BeTe (F-43m), +1.2% biaxial strain in the (110) plane / SCAN / energy relative to the unstrained cell: 2.717 meV/atom / mean in-plane stress, positive in tension: 1.605 GPa
LiAlSi (F-43m), +1% biaxial strain in the (110) plane / DFT-LDA / energy relative to the unstrained cell: 1.698 meV/atom / mean in-plane stress, positive in tension: 1.591 GPa
rock-salt PbSe, +1.5% uniaxial strain along [001] / GFN1-xTB (tight binding) / energy relative to the unstrained cell: 5.015 meV/atom / uniaxial stress, positive in tension: 4.012 GPa
rhombohedral Sb, +1% biaxial strain in the (10-10) plane / PET-OMAD-S (machine-learned potential) / energy relative to the unstrained cell: 1.249 meV/atom / mean in-plane stress, positive in tension: 0.677 GPa